- ordered InP0.5As0.5 (Pmn2_1), Ge on the In site (Ge_{In}) (next to 4 As), 1/16 substitution: r2SCAN (remark: doubtful) energy of substitution 1.3 eV
- Ga7AlN5As3 (P3m1), In substituting for Ga (next to 1 N), 1 in 14: PBEsol energy of substitution 1.7 eV
- ilmenite cadmium metastannate, Al on the Cd site (Al_{Cd}), 1/8 substitution: r2SCAN+D3(BJ)-ATM energy of substitution -2.3 eV
- BaMgPdAl (R3m), Ge on the Al site (Ge_{Al}), 1/8 substitution: HSE06 (remark: doubtful: it includes the strain energy of another functional's geometry) energy of substitution -0.5 eV
- V3Mo (Fm-3m), Ti on the Mo site (Ti_{Mo}), 1/8 substitution: r2SCAN energy of substitution 0.5 eV
- Ta2V3Co (R-3m), Nb on the vanadium site (Nb_{V}), 1/12 substitution: MACE-MPA-0 (machine-learned potential) energy of substitution 0.8 eV
- Na2LiTlCl6 (R3), Ag on the Na site (Ag_{Na}) (site 1 of 2), 1/6 substitution: MS-B86bl (remark: doubtful: it includes the strain energy of another functional's geometry) energy of substitution 3.1 eV
- moncheite (platinum ditelluride), Ta on the Pt site (Ta_{Pt}), 1/9 substitution: PBEsol energy of substitution 1.4 eV